Calculated properties

r2SCAN meta-GGA run on alpha-Ga2O3, P_{Ga} center finished: number of unpaired electrons in the +2 charge state = 0.0, number of unpaired electrons in the +1 charge state = 1, number of unpaired electrons in the 0 charge state = 0.0
r2SCAN meta-GGA run on cubic BAs (F-43m), Cr on B's site finished: number of unpaired electrons in the +1 charge state = 2, number of unpaired electrons in the 0 charge state = 3, number of unpaired electrons in the -2 charge state = 1, local magnetic moment on the Cr atom in charge state +1, within its PAW sphere = 2.18 μ_B, local magnetic moment on the Cr atom in charge state 0, within its PAW sphere = 2.56 μ_B, local magnetic moment on the Cr atom in charge state -2, within its PAW sphere = 0.73 μ_B
r2SCAN meta-GGA run on monoclinic HfO2 (P21/c), Pd_{Hf} center (remark: the spin is unsure) finished: number of unpaired electrons in the 0 charge state = 0.0, number of unpaired electrons in the -1 charge state = 1, number of unpaired electrons in the -2 charge state = 0.0, number of unpaired electrons in the -3 charge state = 1, number of unpaired electrons in the -4 charge state = 0.0, local magnetic moment on the Pd atom in charge state -1, within its PAW sphere = 0.64 μ_B
r2SCAN meta-GGA run on ordered Hf0.5Zr0.5O2 (P21), C_{O} center, ordered alloy, substitution at a 2a site surrounded by 2 zirconium, 2 hafnium and 4 oxygen atoms, on average 2.38 Å away finished: number of unpaired electrons in the +6 charge state = 0.0, number of unpaired electrons in the +4 charge state = 0.0, number of unpaired electrons in the +3 charge state = 1, number of unpaired electrons in the +1 charge state = 1, number of unpaired electrons in the 0 charge state = 0.0, number of unpaired electrons in the -1 charge state = 1
r2SCAN meta-GGA run on diamond cubic Si (Fd-3m), Ag on Si's site (remark: the spin is unsure) finished: number of unpaired electrons in the +1 charge state = 0.0, number of unpaired electrons in the 0 charge state = 1, local magnetic moment on the Ag atom in charge state 0, within its PAW sphere = 0.12 μ_B
r2SCAN+rVV10 run on monoclinic As2Se3 (P21/c), Mg_{i} center (remark: a lower state may be missing) finished: number of unpaired electrons in the +2 charge state = 0.0, number of unpaired electrons in the +1 charge state = 1, number of unpaired electrons in the 0 charge state = 0.0, local magnetic moment on the Mg atom in charge state +1, within its PAW sphere = 0.00 μ_B
r2SCAN meta-GGA run on ferroelectric LiTaO3, B_{O} center finished: number of unpaired electrons in the +5 charge state = 0.0, number of unpaired electrons in the +3 charge state = 0.0, number of unpaired electrons in the +2 charge state = 1
r2SCAN meta-GGA run on rutile MgF2, O_{i} center (remark: the spin is unsure; a lower state may be missing; the guest may have taken a host atom's site) finished: number of unpaired electrons in the -2 charge state = 0.0
r2SCAN meta-GGA run on bixbyite In2O3 (Ia-3), La on In's site, on the 24d site with 6 O neighbours at a mean 2.19 Å finished: number of unpaired electrons in the +2 charge state = 0.0, number of unpaired electrons in the +1 charge state = 1, number of unpaired electrons in the 0 charge state = 0.0
r2SCAN+rVV10 run on tungstenite (WS2) (P63/mmc), Mg_{i} center (remark: a lower state may be missing) finished: number of unpaired electrons in the +2 charge state = 0.0, number of unpaired electrons in the +1 charge state = 1, number of unpaired electrons in the 0 charge state = 0.0, local magnetic moment on the Mg atom in charge state +1, within its PAW sphere = 0.04 μ_B
r2SCAN meta-GGA run on β-SiC, Ti_{C} center (remark: the spin is unsure) finished: number of unpaired electrons in the +3 charge state = 1, number of unpaired electrons in the +2 charge state = 0.0, local magnetic moment on the Ti atom in charge state +3, within its PAW sphere = 0.42 μ_B
r2SCAN+rVV10 run on InSb-I, Ti_{i} center (remark: the spin is unsure; a lower state may be missing) finished: number of unpaired electrons in the +3 charge state = 1, number of unpaired electrons in the +2 charge state = 2, number of unpaired electrons in the +1 charge state = 3, local magnetic moment on the Ti atom in charge state +3, within its PAW sphere = 1.01 μ_B, local magnetic moment on the Ti atom in charge state +2, within its PAW sphere = 1.47 μ_B, local magnetic moment on the Ti atom in charge state +1, within its PAW sphere = 1.92 μ_B
r2SCAN meta-GGA run on rhombohedral YOF (R-3m), B on O's site (remark: the spin is unsure) finished: number of unpaired electrons in the +3 charge state = 0.0, number of unpaired electrons in the +1 charge state = 2, number of unpaired electrons in the -1 charge state = 2, number of unpaired electrons in the -2 charge state = 1, number of unpaired electrons in the -3 charge state = 0.0
r2SCAN+rVV10 run on ZnTe (F-43m), Cr_{i} center (remark: a lower state may be missing) finished: number of unpaired electrons in the +2 charge state = 4, number of unpaired electrons in the +1 charge state = 5, local magnetic moment on the Cr atom in charge state +2, within its PAW sphere = 3.51 μ_B, local magnetic moment on the Cr atom in charge state +1, within its PAW sphere = 3.81 μ_B
r2SCAN meta-GGA run on ordered In0.125Al0.875N (Cm), C_{N} center, ordered alloy, Wyckoff position 2a, coordinated by 4 Al at an average distance of 1.92 Å (remark: the spin is unsure) finished: number of unpaired electrons in the +4 charge state = 1, number of unpaired electrons in the +3 charge state = 0.0, number of unpaired electrons in the +1 charge state = 2, number of unpaired electrons in the 0 charge state = 1, number of unpaired electrons in the -1 charge state = 0.0
r2SCAN meta-GGA run on GaAl7N8 (Cm), Cl on N's site, an ordered alloy, on the 4b site with 3 Al + 1 Ga neighbours at a mean 1.90 Å (remark: a lower state may be missing) finished: number of unpaired electrons in the +2 charge state = 0.0, number of unpaired electrons in the 0 charge state = 0.0